[DFT-r2SCAN] orthorhombic Lu3BC3 (space group Cmcm, #63): ΔH_f = -0.64 eV/atom
[DFT-r2SCAN] Ag2Ga2Bi (space group P4/mbm): ΔH_f = 0.17 eV/atom
[DFT-r2SCAN] orthorhombic AuEr2 (space group Pnma, #62): ΔH_f = -0.76 eV/atom
[DFT-r2SCAN] hexagonal AuCuY2Si2 (space group P-6m2, #187): ΔH_f = -0.81 eV/atom
[DFT-r2SCAN] La12Cu5Bi (space group Immm): ΔH_f = -0.20 eV/atom
[r2SCAN+rVV10] monoclinic C10H4Br2O3 (space group P21/c, #14): ΔH_f = -0.16 eV/atom
[r2SCAN+rVV10] triclinic C12H12BrPS (space group P-1, #2): ΔH_f = -0.01 eV/atom
[DFT-r2SCAN] tetragonal RuMoNb6 (space group I4/mmm, #139): ΔH_f = -0.17 eV/atom
[r2SCAN+U] ordered inverse spinel MnMg2O4: ΔH_f = -2.60 eV/atom
[DFT-r2SCAN] trigonal BiScP2O8 (space group P-3m1, #164): ΔH_f = -2.53 eV/atom
[r2SCAN+U] AgCuFeF6 (space group C2/c): ΔH_f = -2.03 eV/atom
[r2SCAN+U+rVV10] triclinic MoNbBr6Cl4 (space group P1, #1): ΔH_f = -0.92 eV/atom
[DFT-r2SCAN] orthorhombic PaScAgS4 (space group Imma, #74): ΔH_f = -1.63 eV/atom
[DFT-r2SCAN] Co4NiIr4 (space group I4/mmm): ΔH_f = 0.04 eV/atom
[DFT-r2SCAN] K2CdPH (space group P21/m): ΔH_f = -0.41 eV/atom
[DFT-r2SCAN] tetragonal AgPd12Mg3 (space group P4/mmm, #123): ΔH_f = -0.36 eV/atom